First-principles data

## HgPb2Sn [Cm]
PW91 results
remark: doubtful: it includes the strain energy of another functional's geometry
Pb3Sn–Hg3Sn mixing energy (C2/m endmembers as reference): -1.516 meV per atom

## Hg2PbSn [Cmmm]
r2SCAN meta-GGA results
remark: doubtful: it includes the strain energy of another functional's geometry
Pb3Sn–Hg3Sn mixing energy (C2/m endmembers as reference): 1.062 meV per atom